First-principles data

GGA-PBEsol run on HfCo2B2 [I4/mmm] finished: E_f = -0.8 eV atom⁻¹
PET-MAD-S 1.6 (machine-learned potential) run on triclinic BaB2SiSe6 [P1, triclinic] (remark: without LO-TO splitting) finished: maximum zone-center phonon frequency (no LO-TO splitting) = 620 cm-1
LAK run on VW [Pm-3m] finished: E_f = -0.1 eV atom⁻¹
r2SCAN meta-GGA run on Mg2CdZnO4 [R-3m], at 10 GPa finished: volume change = -5.182 %
GGA-PBEsol run on hexagonal Ti2TaB6 [P6/mmm, hexagonal] (remark: without LO-TO splitting) finished: maximum zone-center phonon frequency (no LO-TO splitting) = 933 cm-1
GGA-PBEsol run on orthorhombic Hf2TiAlC4 [Pmmm, orthorhombic] finished: E_f = -0.5 eV atom⁻¹
GGA-PBEsol run on cubic Mg3Ga [Pm-3m, cubic] finished: elastic constant C44 = 26.66 GPa, νH = 0.277, polycrystalline longitudinal sound velocity = 5.077 km/s, transverse sound velocity vt of the polycrystalline aggregate = 2.819 km/s, θD^el = 344.2 K
AM05 run on monoclinic Ga3AlN2P2 [Cm, monoclinic], +1.5% strain along the [010] axis, no transverse cell relaxation finished: strain energy = 2.324 meV per atom, uniaxial tensile stress (negative in compression) = 3.077 GPa
DFT-LDA run on hexagonal FrGaTe2 [P63/mmc, hexagonal] finished: DOS near EF (about ±0.2 eV) = 0.262 states/eV per atom, Voigt–Reuss–Hill shear modulus = 9.72 GPa, Young's modulus (Voigt–Reuss–Hill average) = 26.66 GPa, elastic constant C11 = 43.10 GPa, elastic constant C12 = 32.57 GPa, elastic constant C13 = 22.94 GPa
BEEF-vdW run on orthorhombic RuAsP [Pmn21, orthorhombic], ε_biax = +2% in the (001) plane finished: calculated E_gap = 0.4 eV; vs experiment: unstrained RuAsP (phase not stated): band gap = 0.8 eV
PET-MAD-S 1.6 (machine-learned potential) run on cubic Mg2GeSe4 [Fd-3m, cubic], pressure: 1.5 GPa finished: lowest zone-center optical phonon frequency (negative if imaginary) = 65.06 cm-1
r2SCAN meta-GGA run on Sc3IrGa5 [P-62m] finished: E_f = -0.8 eV atom⁻¹